compound; symmetry; system; functional; remark; result
Ag substituting for one Al atom at a depth of 2.9 Å in Al-terminated NiAl(100); -; -; BEEF-vdW on rescaled rev-vdW-DF2 geometries; the same calculation in rev-vdW-DF2 missed its lab check on pure metals; seg. energy (ref. like site at depth 5.7 Å, negative favors this site) -0.41 eV
amorphous oxide with a metal composition of In:Ga:Zn = 2:3:1; -; "O atom (bonded to 1 In and 2 Ga; 2.98 Å from the defect) at an O vacancy (charge +2; the missing O was bonded to 2 In and 2 Ga; nearest metals Ga at 2.2 Å, In at 2.4 Å, In at 2.5 Å, Ga at 3.0 Å and Ga at 3.3 Å)"; LAK on r2SCAN geometries; "such values missed their lab check; a learned potential made the glass"; C_Q(¹⁷O) 5.79 MHz
the reaction HCOOH* → CHOH* + O* on Ru(10-15) precovered with 2.2 tmm per nm²; -; 1.35 nm² cell, tmm: trimethylenemethane; r2SCAN+rVV10//rev-vdW-DF2; "the same calculation in rev-vdW-DF2 missed its lab check on clean surfaces' barriers; the layer rearranges into a lower form than its reference; the layer has a lower arrangement that the search missed; counts from the reactant's rearranged layer; the search may have missed a lower arrangement of the layer"; reverse activation energy relative to the separately adsorbed products 1.56 eV
amorphous oxide with a metal composition of In:Ga:Zn = 1:2:1; -; "O atom (bonded to 3 In and 1 Ga; to 2 In and 1 Ga without the defect; 3.14 Å from the defect) at an O vacancy holding one H (charge +1; as H on metal; the missing O was bonded to 2 In, 1 Ga and 1 Zn; nearest metals Zn at 2.0 Å, In at 2.2 Å, In at 2.3 Å, Ga at 2.5 Å and In at 3.3 Å)"; HSE06 on r2SCAN geometries; "such values missed their lab check; a learned potential made the glass; the sign means little, as η is near 1"; C_Q(¹⁷O) -2.51 MHz
PdSi; Pnma; free-standing (010) nanofilm (thickness 1.21 nm), conduction along [100] at 300 K, 7 atomic planes thick; PBEsol on rescaled r2SCAN geometries; not checked against measurements; "ballistic-limit G/W (chemical potential shift Δμ = -0.2 eV) 6.93 G₀/nm; ballistic-limit G/W (chemical potential shift Δμ = -0.1 eV) 8.32 G₀/nm; ballistic-limit G/W (chemical potential shift Δμ = +0.1 eV) 8.00 G₀/nm; ballistic-limit G/W (chemical potential shift Δμ = +0.2 eV) 7.92 G₀/nm"
a-In-Ga-O (cation ratio In:Ga = 1:1); -; "O atom (bonded to 3 In and 1 Ga; 3.94 Å from the defect) at interstitial H (charge +1; as a hydroxyl; nearest metals Ga at 2.3 Å, Ga at 2.5 Å, In at 2.7 Å, In at 2.8 Å and Ga at 3.3 Å)"; HSE06 on r2SCAN geometries; "such values missed their lab check; a learned potential made the glass; includes a lasting rearrangement of the glass"; C_Q(¹⁷O) 1.38 MHz
N-doped Si (Fd-3m, 2.3×10²⁰ cm⁻³, 0.463 at.% substitutional N); -; neutral dopants in a periodic supercell, lattice constants fixed at the undoped r2SCAN values, 3m site symmetry, without SOC; LAK on r2SCAN geometries; "not checked against measurements; another form is close in energy, and other methods may prefer it"; "doping-induced shift of the lowest sublevel of the split E_c (minority spin, ↓) -0.064 eV; spectral weight carried by the lowest level split from the bottom of the conduction band, for minority spin 36 %; ΔE_CBM (doped − undoped, 2nd-lowest sublevel, minority spin) 0.013 eV; CBM spectral weight in the second lowest of its split levels (minority spin) 48 %; change on doping of the energy of the third-lowest level split off the conduction band edge, minority-spin channel 0.188 eV; spectral weight of the third-lowest component of the split conduction band edge, spin minority 14 %"
near-interface O_N in the pseudomorphic Al0.25Ga0.75N/GaN(0001) heterostructure; -; 3.4 Å into the Al0.25Ga0.75N from interface 1, the Ga face, (0001), of GaN against Al0.25Ga0.75N; r2SCAN meta-GGA; "one site in one model; shallow levels aren't counted"; stable charge from the valence band maximum to the conduction band minimum of GaN 1 e
amorphous indium hafnium zinc oxide (In:Hf:Zn = 3:1:2 in atomic ratio) with interstitial hydrogen; -; sample #2, 145 atoms; HISS; "a learned potential made the glass; not checked against measurements"; "level depth E_C − ε(+1/-1) with each charge at its own most stable site (charge -1 limited to the hydride form) -0.39 eV; energy separation E_C − E_T for the +1/-1 transition between the lowest-energy sites of the two charge states -0.39 eV"
4H-SiC(000-1) terminated by one H per top-layer C atom, after adsorption of 1.0 HCl nm⁻²; -; reaction HCl(g) → HCl(surface, split or whole), simulation cell with a 0.98 nm² cross-section parallel to the surface; r2SCAN+rVV10; "this method missed its lab check on metals; a rebuilt layer, which a real surface needn't reach; on the hexagonally stacked one of this polytype's two terraces"; avg. reaction energy, zero to current coverage -0.54 eV
the aqueous oxidation of the Si-Si bond of Si(OH)3-SiH(SiH3)2 (a cluster model of silicon) by H2O2; -; 3 further explicit waters, etchant at 1 mol/L, multistep oxidation; ωB97M-V/C-PCM//B3LYP-D4; "this method missed its lab check; in ωB97M-V/SMD it lies below a neighboring minimum, so is no barrier from that side"; relative Gibbs energy of TS1 (Si-O bond forming and H transfer, 25 °C, separated reactants taken as zero) 73.4 kJ/mol
amorphous SiO2 surface at a coverage of 4.1 OH per nm²; -; "O atom (in C2H7O2Si; bonded to C and Si; accepting an H bond from O) of the adsorbed product of the step O-SiMe(OMe)2* + H2O → O-SiMe(OH)(OMe)* + MeOH (earlier: SiMe(OMe)3 binds at O-H and loses OMe as MeOH), coverage 0.69 × 10¹⁴ cm⁻²"; r2SCAN on r2SCAN+rVV10 geometries; "one small patch, and a learned potential made the glass; the surface is metastable, as it has a lower form; the product may have lower forms"; "initial-state Bader charge of O (no core hole) -1.38 e; atoms-in-molecules (AIM) charge on O with the core vacancy present and its charge counted -0.78 e; adsorbate Bader electron gain in the core-hole state (overstates charge transfer) 0.11"
the reaction CHC* → C2* + H* on Si-terminated NbSi2(10-12) precovered with 11.7 Si per nm²; -; 1.53 nm² cell; RPBE//rev-vdW-DF2; "the surface itself rearranges; the layer has a lower arrangement that the search missed; the barrier may be too high, as the path starts above the reactants' lowest state; a lower path, on which other bonds change too, may exist"; E_TS − E_IS, with the adsorbed reactant as initial state 1.88 eV
Si2N2O; Cmc21; Cr on Si's site, net spin 3 μB at charge -3 and 4 μB at charge -4; r2SCAN meta-GGA; "one charge is never the lowest (negative U); the same atoms are lower as another defect; the spin is unsure; an unsure charge correction; one charge would lose its carrier to a band"; "ΔQ (-3/-4) 1.70 amu^½ Å; maximum displacement of any atom between the q = -3 and q = -4 geometries 0.13 angstrom"
a (110) superlattice of perovskite BaTiO3 and BaSnO3; -; 2 and 2 cation planes in turn, stress-free, space group Pma2; r2SCAN+rVV10; not checked against measurements; "average Ba bond length 2.872 angstrom; d_min of Ba bonds 2.776 angstrom; effective number of nearest neighbors around Ba 11.9; maximum atomic displacement of Ba relative to its ideal position 0.09 angstrom; average Ti bond length 1.953 angstrom; d_min of Ti bonds 1.822 angstrom"
otherwise H-terminated diamond (110) surface; -; reaction H(g) + F* → HF(g) (abstraction by a radical) at a surface C atom, next to an H-covered C atom, in-plane cell area 1.07 nm²; ωB97M-V//r2SCAN+rVV10 with a CCSD(T) cluster correction; r2SCAN+rVV10 missed its lab check on barriers; "activation energy with respect to the adsorbed reactant 1.07 eV; E_TS − E(separated reactants) 1.08 eV; barrier for the back reaction of the adsorbed products 2.24 eV; maximum uphill energy along the full pathway through desorption, from any state to any later one 1.08 eV"
a-In-Zn-O (cation ratio In:Zn = 1:1); -; Zn atom (bonded to 4 O at 1.90 to 2.03 Å) (the lower in coupling of 2 such), defect-free quenched configuration #5; r2SCAN with semicore states; "such values missed their lab check; a learned potential made the glass"; ⁶⁷Zn quadrupolar coupling constant C_Q 17.7 MHz
hexagonal La2O3; P-3m1; (Si_La–H_i) defect complex, charge +2, C1 but nearly Cs symmetry, local vibrational mode: the 6th highest of 7; r2SCAN meta-GGA; "its lab check passed, but had no case like this; may depend on the cell's size and k-points"; Δω_harm (²⁸Si→³⁰Si at defect Si) -7.0 cm^-1
the reaction Mo((CH3)3CN)2(N(CH3)2)2* → Mo((CH3)3CN)2(CH3NCH2)(N(CH3)2)* + H* on Mo(110) precovered with 2.3 (CH3)3CN per nm²; -; 1.75 nm² cell; rev-vdW-DF2; this method missed its lab check on clean surfaces' barriers; E_TS − E_IS, with the adsorbed reactant as initial state 0.55 eV
amorphous oxide with a metal composition of In:Ga:Zn = 1:1:2; -; "Zn atom (bonded to 4 O; 3.82 Å from the defect) at an O vacancy holding two H (charge +2; as one H on metal and a hydroxyl; the missing O was bonded to 2 In and 2 Zn; nearest metals Zn at 1.9 Å, In at 2.2 Å, In at 2.5 Å, Zn at 2.6 Å and Ga at 3.3 Å)"; r2SCAN meta-GGA; "such values missed their lab check; a learned potential made the glass"; "⁶⁷Zn quadrupolar coupling constant C_Q 17.2 MHz; EFG tensor asymmetry 0.48"
a-In-Zn-O (cation ratio In:Zn = 1:3); -; "O atom (bonded to 2 In and 1 Zn; to 3 In and 1 Zn without the defect; 2.91 Å from the defect) at an O vacancy holding two H (charge +2; as one H on metal and a hydroxyl; the missing O was bonded to 1 In and 3 Zn; nearest metals In at 1.9 Å, Zn at 2.2 Å, Zn at 2.2 Å, Zn at 2.3 Å and In at 3.3 Å)"; r2SCAN meta-GGA; "not checked against measurements; a learned potential made the glass; without the cell's charged background, about 0.2 eV higher per unit of positive charge; with the core hole its sign may differ"; "initial-state O 1s core-level binding energy shift relative to the O average in the defect-free film 0.17 eV; O 1s BE shift (initial state only, same atom, defective minus pristine) 0.53 eV"
monoclinic ZrO2; P21/c; (Ca_Zr–V_O) defect complex, ground-state configuration in each charge state; HSE06 hybrid DFT; not checked against measurements; "min eig(P_ij), elastic dipole tensor, q = -2, E_F − E_VBM = 0 (positive for expansion) 3.0 eV; P_2 (principal elastic dipole components ordered P_1 ≤ P_2 ≤ P_3, positive = expansive), q = -2, E_F = E_VBM 6.3 eV; P_max(q = -2, E_F = E_VBM), largest eigenvalue of the elastic dipole tensor (positive = expansion) 13.6 eV"
OC(O)CHCO adsorbed on Rh(100); -; -; RPBE//rev-vdW-DF2; the same calculation in rev-vdW-DF2 missed its lab check; E_form (ref. H2O(g), CH4(g), H2(g)) 5.61 eV
BAs (F-43m) with Te on 6.25% of the As sites (2.3×10²¹ cm⁻³); -; periodic array of neutral dopants, at the undoped r2SCAN lattice, no spin-orbit coupling; LAK on r2SCAN geometries; not checked against measurements; "v_doped/v_undoped (band velocity at the Fermi surface, supercell folding corrected) 0.99; Bloch spectral weight of the unfolded band at the Fermi level E_F 98 %; Te-projected weight of the band at E_F 10 %; host band weight on the substitution site before doping (at the Fermi surface) 3.5 %"